Simulation summary

formula & space group & system & theory & remark & result \\
\hline
diamond cubic silicon & - & substitutional nitrogen impurity neighboring the nickel interstitial, N↑ − N↓ equivalent to 1 μB at q = 0 and 0 μB at q = -1 & DD-r2SCAN & such values missed their lab check & vertical PL energy, conduction band electron captured by the defect at q = 0 0.53 eV; vertical optical ionization energy, electron to the conduction band, initial charge state -1 0.79 eV; vertical emission energy for radiative hole capture at charge state -1 0.36 eV; vertical photoionisation energy for hole release from charge state 0 0.62 eV \\
monoclinic hafnia & P2$_{1}$/c & tin incorporated on the hafnium sublattice neighboring tantalum incorporated on the hafnium sublattice, total magnetization (μB): 0 for q = +1, 1 for q = 0, metastable minimum for q = 0 & HSE & one charge is never the lowest (negative U); the host also self-traps holes; such energies were too low in their lab check & vertical emission energy for radiative hole capture at charge state 0 3.74 eV; vertical photoionisation energy for hole release from charge state +1 5.42 eV \\